First-principles data

formula; space group; case; functional; remark; E_f [eV]
Al2InGaSe4; -; neutral Va_Se (next to 2 Al and 1 Ga) in a sheet, 32-atom cell, chemical potentials of the pure elements; GGA-PBEsol; doubtful: it includes the strain energy of another functional's geometry; 3.34
In2GaAlSb4; Pmm2; neutral In vacancy, 32-atom cell, from the pure elements; GGA-PBE; -; 2.30